Compound, Space group, Case, Theory, Remark, Result
the gas-phase reaction AuMe(PMe3) → AuMe + PMe3, -, -, a collision-limit estimate on r2SCAN-D4//PBE0-D3(BJ), not checked against measurements, log10 of the upper limit to the high-pressure-limit rate constant (s⁻¹) at 200 °C -4.3; log10 of the upper limit to the high-pressure-limit rate constant (s⁻¹) at 300 °C -0.5; log10 of the upper limit to the high-pressure-limit rate constant (s⁻¹) at 400 °C 2.2
BaPtAs, P213, r2SCAN structure, PBEsol + Boltzmann transport with a constant mean free path, "the same calculation in r2SCAN missed its lab check; without dispersion, so weakly bound layers or chains may lie too far apart; the mean Hall coefficient's sign depends on the scattering that is assumed", effective carrier density derived from the magnitude of the averaged Hall coefficient at 295 K 0.216 ×10²² cm⁻³; ratio of Hall mobility to mean free path (in nm) at 295 K 4.32 cm2/V·s
amorphous InGaZnO4 (cooled at 3 K/ps), -, "In atom (neighbours O at 2.08, 2.14, 2.15, 2.22, 2.24 and 2.30 Å; nearest metal Zn at 2.92 Å; 4.73 Å from the defect) at an O vacancy (charge +1; the missing O was bonded to 1 Ga and 2 Zn; nearest metals Ga at 1.8 Å, Zn at 2.1 Å, Zn at 2.1 Å, Zn at 3.2 Å and Zn at 3.5 Å)", LAK on r2SCAN geometries, a learned potential made the glass; this form is never the stable one in HSE06, spin-up minus spin-down s-electron count in the atomic PAW sphere 0.003 electrons; np↑ − np↓ within the atomic PAW sphere 0.000 electrons; local d spin magnetization in the PAW sphere 0.000 electrons
alpha-quartz SiO2, P3221, "Cu on Si's site, charge -2, spin 1/2, about C2 symmetry, nucleus: Si with 4 O at 1.59 to 1.62 Å, 5.94 Å from the atom with the most spin, mean of 2 alike", r2SCAN on HSE06 geometries, -, local spin population from Voronoi analysis 0.000 electrons
clean W(110) surface, -, "reaction MoOF4 → MoOF3* + F* at a full inhibitor layer of acetylacetone (enol) (bound by Hacac → C5H7O2* + ½ H2; 2.7 per nm²), in-plane cell area 1.48 nm², pressure of the gas 10 Pa", transition-state theory on r2SCAN+rVV10, "not checked against measurements; other bonds change too; the adsorbed precursor is ionized, so this holds only at about one per cell; the product can fall back, so it assumes a further step that takes 1 s; with estimated vibrations", "log10 of the net rate per site in s⁻¹ at 250 °C, for this reaction in the absence of competing ones 4.2; log10 of the net rate per site in s⁻¹ at 400 °C, for this reaction in the absence of competing ones 4.0; log10 of the net rate per site in s⁻¹ at 550 °C, for this reaction in the absence of competing ones 1.3"
organosilicate glass (SiCOH) with two methyl groups to three Si (modelled as Si27C18O45H54), -, "one H2 molecule, at one cell's lowest site, centred 2.69 Å from the nearest atom of the undisturbed glass, closest contact H to H 2.53 Å", r2SCAN+rVV10, not checked against measurements; the glass is a bond-switching model, "binding energy of the dissolved species in the host (free gas as zero, negative if bound) -0.10 eV; ZPE correction to the solution energy 0.06 eV"
cassiterite (tin(IV) oxide), -, "nitrogen-vacancy pair (N_O–V_O), charge +1, atom: N with 3 Sn at 1.99 to 2.10 Å, part of the defect", r2SCAN ΔSCF, such values missed their lab check, "N 1s XPS chemical shift vs. N on the O site (q = -1) 1.53 eV; initial-state component of the N 1s XPS chemical shift, referenced to nitrogen substituting for oxygen in the -1 charge state 1.62 eV; final-state component of the N 1s CLS (vs. N_O with q = -1) -0.09 eV"
beta-gallium sesquioxide, -, "vacancy-vacancy pair (V_O–V_O), first O site 3-coordinate by Ga, mean 1.91 Å, second O site 3-coordinate by Ga, mean 1.87 Å, spin-only moments 1 μB (charge +1) and 0 μB (charge 0), charge 0 in a higher-lying local minimum", HSE06, "one charge is never the lowest (negative U); the host also self-traps holes; such barriers missed their lab check, and real ones can be far lower", hole capture barrier from Marcus theory (initial charge state 0) 1.01 eV
atomic F overlayer on the Al-Ni co-terminated (110) face of NiAl, -, slab area 0.94 × 10⁻¹⁴ cm² per cell, rev-vdW-DF2, "not checked against measurements; the surface itself rearranges; at best metastable in rev-vdW-DF2; may be far too high, as forms that rebuild the surface were set aside", "average formation energy per adsorbed species at 16.0 per square nanometre, relative to F₂ in the gas phase -3.80 eV"
Al(CH₃)Cl(ads) → AlCl(ads) + CH₃(ads) on mixed-terminated (Al/Sc) Al₃Sc(111), -, -, rev-vdW-DF2, this method puts whole depositions too far uphill, reaction energy for separately adsorbed reactants and products 0.38 eV
the gas-phase dissociative electron attachment e⁻ + Zr(SiH3)Cl3 → Zr(SiH3)Cl2⁻ + Cl, -, -, B2GP-PLYP-D3(BJ)//ωB97X-D3(BJ), not checked against measurements, thermochemical threshold at 0 K 3.50 eV
gas-phase reaction TaF4I → TaF3I + F, -, -, ωB97M-V//PBE0-D3(BJ), -, "ΔH_diss(298 K) of the bond 558.2 kJ mol⁻¹; ΔrG (298 K, 1 bar) 513 kJ mol⁻¹; ΔrG (500 K, 1 bar) 481 kJ mol⁻¹; ΔrG (700 K, 1 bar) 450 kJ mol⁻¹"